We ran PET-MAD-S 1.6 (machine-learned potential) on Sn2Cd4SeTe5 in P3m1, trigonal (remark: without LO-TO splitting) and found that its top optical phonon is 135 cm⁻¹.
When Zr4CoPd in P4/mmm (on the lattice of Ti4CoPd) is calculated with r²SCAN (remark: without LO-TO splitting), the top optical phonon is 290 cm⁻¹.
When Zn2HgBiI3 in Pm is calculated with PBEsol (remark: without LO-TO splitting), the top optical phonon is 204 cm⁻¹.
When NbRuNiAl in I-4m2, tetragonal (at 2 GPa) is calculated with PBEsol (remark: without LO-TO splitting), the top optical phonon is 345 cm⁻¹.
We ran LDA on CsCaP in P4/nmm (remark: without LO-TO splitting) and found that its top optical phonon is 256 cm⁻¹.
We ran MACE-MPA-0 (machine-learned potential) on CuZr3N4 in I4/mmm (remark: without LO-TO splitting) and found that its top optical phonon is 344 cm⁻¹.
We ran PET-OMAD-S (machine-learned potential) on Ru2Ge in P-62m, hexagonal (remark: without LO-TO splitting) and found that its top optical phonon is 325 cm⁻¹.
When Pb6CdSTe6 in R3m is calculated with r²SCAN (remark: without LO-TO splitting), the top optical phonon is 189 cm⁻¹.